Simulation summary

When Au4Ge3Sc4Sn (space group P-43m) is calculated with HSE12, the calculated band gap is 0.57 eV.